Within r²SCAN, LaNiCuAl(10-11) in R3m (top layer a half-occupied layer of Al, then Cu) is found to have a work function of 4.0 eV. The O vacancy paired with an Al atom occupying a Ga lattice site (V_O–Al_Ga) in InGaZnO4 (IGZO) in P2/m (ordered arrangement of the alloy atoms) was studied in HSE, where its binding energy (positive if they attract) (Fermi level at the valence band's top) equals 0.10 eV, its binding energy (positive if they attract) (Fermi level at mid-gap) equals 0.10 eV, its binding energy (positive if they attract) (Fermi level at the conduction band's bottom) equals 0.07 eV and its binding energy (positive if they attract) (between neutral defects) equals 0.07 eV. Within r2SCAN+rVV10 with HSE06 band edges, an In-on-As antisite defect (In_As) in InAsS3 in Cmc21 (remark: further charges may be stable; Its formation energy is below zero at every Fermi level, so either the crystal takes up this defect in bulk, or a competing phase that would limit it isn't listed) is found to have a transition level above valence band (0/-2) of 1.06 eV and a transition level below conduction band (0/-2) of 0.43 eV. Within r2SCAN+rVV10 with HSE06 band edges, C on P's site in AgIn3P2Se2 in P-4m2 (in the growth that favours it most) is found to have a formation energy with Fermi level in mid gap of 2.91 eV. monoclinic cobalt diarsenide(001) (top layer As, then As and Co) was studied in r²SCAN, where its surface energy equals 1.1 J/m2. IrSbP(001) in P21/c (top layer Sb, then P) was studied in r²SCAN, where its outer atoms move out from slab middle (Sb) equals -0.07 Å. Within r2SCAN+rVV10 with HSE06 band edges, the As vacancy (V_As) in Ge3As2Se6 in R-3m (remark: Its formation energy is below zero at every Fermi level, so either the crystal takes up this defect in bulk, or a competing phase that would limit it isn't listed) is found to have a transition level above valence band (0/-1) of 0.00 eV, a transition level below conduction band (0/-1) of 0.57 eV, a transition level above valence band (-1/-2) of 0.00 eV, a transition level below conduction band (-1/-2) of 0.57 eV, a transition level above valence band (-2/-3) of 0.01 eV and a transition level below conduction band (-2/-3) of 0.56 eV. A N atom occupying a P lattice site (N_P) in SrPTe3 in P21/c was studied in r2SCAN+rVV10 with HSE06 band edges, where its zero phonon line (hole capture at charge -1) equals 1.32 eV, its relaxation energy (hole capture at charge -1) equals 0.69 eV, its mean phonon energy (hole capture at charge -1) equals 13 meV, its lower bound on the Huang Rhys factor (hole capture at charge -1) equals 54.9, its classical barrier to nonradiative capture (hole capture at charge -1) equals 0.14 eV and its emission peak if radiative (hole capture at charge -1) equals 0.63 eV. An Al atom occupying a Zr lattice site paired with an Al atom occupying a Zr lattice site (Al_Zr–Al_Zr) in baddeleyite (zirconia) was studied in r²SCAN (remark: the host may rearrange around Al_Zr–Al_Zr(+1); a lower state of Al_Zr–Al_Zr(+1) may be missing; the host may rearrange around Al_Zr(+1)), where its binding energy (positive if they attract) (Al_Zr(0) + Al_Zr(+1) → Al_Zr–Al_Zr(+1)) equals 1.91 eV. The (100) surface of pyrochlore Lu2Ti2O7 in Fd-3m (ending in half a plane of Lu2Ti2 over O) was studied in r²SCAN, where its empty surface states below conduction bottom equals 1.05 eV and its tensile surface stress averaged over directions equals -3.6 N/m. The (112) surface of Rb2KScF6 in I4/m (ending in 2 F over F) was studied in r²SCAN, where its outer atoms move out from slab middle (F) equals -0.26 Å. Within RPA+ on HSE06's orbitals, Ge migration by the interstitial mechanism in Si (diamond-cubic, charge 0) is found to have a migration barrier (in all three dimensions) of 0.52 eV.